First-principles data

* H-covered GaP(001)-2×2, neutral Bi atom on P's site, one H on each dimer, 1.18 nm² cell: RPBE//r2SCAN+rVV10 (remark: r2SCAN+rVV10 missed its lab check) segregation energy from the ninth atomic layer to the top atomic layer (a threefold site next to one anion) (negative if favourable) -1.61 eV, segregation energy from the ninth atomic layer to the third atomic layer (negative if favourable) -0.67 eV, segregation energy from the ninth atomic layer to the fifth atomic layer (negative if favourable) -0.06 eV, segregation energy from the ninth atomic layer to the seventh atomic layer (negative if favourable) -0.12 eV